MS1 predicts that Ti3Cr2C2N3 (space group I4mm) (constrained to the Zr3Cr2C2N3 lattice) has an average DOS within approximately ±0.2 eV of the Fermi level of 0.170 states/eV per atom, a spin polarization around the Fermi energy of -16.84 % and a maximum atom-resolved spin moment of 2.897 Bohr magnetons.
DFT-PBEsol gives ordered TaPtS3Te0.5Se0.5 (space group Cm) a formation energy per atom of -0.62 eV/atom.
PET-OMat-S (machine-learned potential) predicts that Sc2S2Te (space group P-3m1) has a volume of 23.1 Å3/atom.
HSE12 predicts that CsRb3Gd4S8 (space group R-3m) (on the lattice of CsRb3Gd4Se8) has an arithmetic mean of the Voigt and Reuss shear moduli of 19.28 GPa, an aggregate Young's modulus Y (VRH) of 46.15 GPa, a C11 of 63.91 GPa, a C12 of 13.17 GPa, a C13 of 6.35 GPa and a C33 of 51.30 GPa.
DFT-PBEsol gives dipotassium hexafluorostannate (K2SnF6) (space group Fm-3m) (remark: doubtful) a hole effective mass (harmonic mean over directions) of 4.054 m_e.
DFT-PBEsol predicts that Pt5InGe (space group P4/mmm) has an average DOS within approximately ±0.2 eV of the Fermi level of 0.472 states/eV per atom, an arithmetic mean of the Voigt and Reuss shear moduli of 73.39 GPa, an aggregate Young's modulus Y (VRH) of 198.0 GPa, a C11 of 292.8 GPa, a C12 of 197.1 GPa and a C13 of 173.4 GPa.
DFT-PBEsol gives Li3AgLu4Te8 (space group P-3m1) a formation energy per atom of -1.13 eV/atom.
PET-OMat-S (machine-learned potential) gives Ta5Cr4Mo (space group P4/mmm) a formation energy per atom of -0.05 eV/atom.
DFT-r2SCAN gives InGa2BN4 (space group R3m) a calculated bandgap energy of 1.25 eV.
DFT-PBEsol gives FePt2Ni (space group P2/m) an average of the 12 shortest interatomic distances from the Pt site of 2.659 Å.
DFT-PBEsol predicts that Nb2MoO8 (space group Cmm2) (+2% equibiaxial strain in (001)) has a hole effective mass (harmonic mean over directions) of 2.480 m_e and an average in-plane stress (σ_xx + σ_yy)/2 (tensile > 0) of 9.223 GPa.
DFT-PBEsol predicts that CmCl3 (space group P63/m) has a volume of 24.0 Å3/atom.
DFT-r2SCAN gives CoCu2Al4 (space group R-3m) an average DOS within approximately ±0.2 eV of the Fermi level of 0.407 states/eV per atom, a spin polarization around the Fermi energy of -25.99 % and a maximum atom-resolved spin moment of 1.096 Bohr magnetons.
DFT (LDA) predicts that ordered Sn0.25Ge0.75S0.25Te0.25Se0.5 (space group Amm2) (remark: doubtful: it includes the strain energy of another functional's geometry) has an energy per atom referenced to the Pm-ordered phase with 62% unlike pairs of 11.12 meV atom⁻¹.
DFT-PBEsol predicts that La3CuZrS7 (space group P63) has a volume of 22.9 Å3/atom.
DFT-PBEsol gives Cd2WNbN4 (space group P-6m2) (under 10 GPa pressure) a volume of 11.1 Å3/atom.